We ran DFT (r2SCAN) on I4/mmm Pt2Si(112) under a thin melt-quenched SiO2 layer (layer of 40 atoms per nm², mean of 2 samples, 137 Å² surface cell) (remark: a learned potential made the layer) and found that its average Pt–Si bond length between deposited atoms and the substrate is 2.35 Å and its average Si–O bond length between deposited atoms and the substrate is 1.65 Å.